Computed values

When Na_As in alpha-As2Te3 (C2/m, #12) (on the 4i site with 3 Te neighbours at a mean 2.66 Å) is calculated with HSE06, the d_NN(Na–Te) at q = 0 is 3.15 Å, the Δr(Na) from the lattice site, q = 0 is 0.66 Å, the d_NN(Na–Te) at q = -2 is 3.07 Å and the Δr(Na) from the lattice site, q = -2 is 0.80 Å.
We ran HSE06 on Na_Zn in ZnTe and found that its d_NN(Na–Te) at q = 0 is 2.82 Å and its Δr(Na) from the lattice site, q = 0 is 0.21 Å.